| Formula | Space group | Case | Theory | Remark | Result |
|---|---|---|---|---|---|
| Al2SiO5 | Cmcm | (001) slab, film thickness 4.5 Å | PBEsol | - | mean nearest-neighbor separation 1.748 angstrom; film thickness (nucleus to nucleus) 2.901 angstrom; minimum nearest-neighbour distance 1.668 angstrom |
| In2Ga2AlP5 | Cm | P_Ga^0 (site 1 of 2), 30-atom supercell, referenced to the pure elements | PBEsol | doubtful | energy of formation 2.52 eV |